First-principles data

Crystal  Case  Method  Remark  Result
amorphous InGaZnO4  O atom (bonded to 1 Ga and 2 Zn; 3.25 Å from the defect) at an O vacancy (charge +2; the missing O was bonded to 1 In, 1 Ga and 1 Zn; nearest metals In at 2.2 Å, Ga at 2.4 Å, Zn at 2.7 Å, Zn at 2.8 Å and In at 3.2 Å)  HSE06 on r²SCAN geometries  such values missed their lab check; a learned potential made the glass  ¹⁷O C_Q 4.54 MHz
F-terminated α-cristobalite SiO₂(101) (4.9 F nm⁻²)  etch step (*O)3SiF + H2O(g) → (*O)2SiF(OH) + *OH (H2O breaking the Si-O back bond), 1.63 nm² cell  rev-vdW-DF2//r²SCAN+rVV10  not checked against measurements  ΔE_ads prior to reaction (< 0 when bound) -0.27 eV; reaction energy ΔEr (product relative to isolated reactants) 0.42 eV; reaction energy from separated reactants to product at the most favorable site found -0.09 eV